α-SiO2(0001) (quartz) with 9.7 geminal Si–OH groups per nm², C atom (in CH2; bonded to 2 H, and to O and Si of the surface) of reacted CH2 (turned into CH3O (with OH from the slab, on Si)), coverage 0.70 × 10¹⁴ cm⁻²
functional: r²SCAN+rVV10
remark: other products may be lower
d_C-H: 1.10 angstrom
C(adsorbate)-O(surface) bond distance: 1.43 angstrom
C(adsorbate)-Si(surface) bond distance: 1.87 angstrom
vertical distance above the highest heavy atom of the adsorbate-free surface: 0.7 angstrom